Within r2SCAN-D4//ωB97X-D3(BJ), the process e⁻ + WO2(NH2) → WO2 + NH2⁻ (dissociative attachment, gas phase) (remark: not checked against measurements) is found to have a thermodynamic threshold (T = 0 K) of 4.08 eV.
the reaction CO* → C* + O* on Al-terminated θ-CuAl2(001) precovered with 10.9 O per nm² (supercell area of 1.46 nm²) was studied in r2SCAN+rVV10//rev-vdW-DF2 (remark: the same calculation in rev-vdW-DF2 missed its lab check on clean surfaces' barriers; the layer has a lower arrangement that the search missed; the saddle has no imaginary mode on a rigid slab; the surface itself rearranges; the layer rearranges into a higher form than its reference, and a lower one may exist; may include a further rebuilding of the surface; any barrier to entering the layer is left out; the saddle is mainly another motion than the bond's breaking), where its saddle-point energy with respect to the gaseous reactant equals -0.98 eV.